Simulation summary

Within MACE-MPA-0 (machine-learned potential), NaBiS2 (#141) is found to have a formation energy of -0.74 eV/atom.